Simulation summary

According to RPBE, WC in #187 (structure type WC, tensile axis ∥ [2-1-13], other σij = 0) (remark: not checked against measurements; in r2SCAN an instability sets in before the peak) has an ε_eng at peak tensile stress of 17.5 %.
According to GGA-PBEsol, GaP in #186 (WZ, [0001] tension, other σij = 0) (remark: not checked against measurements) has an ε_eng at peak tensile stress of 15 %.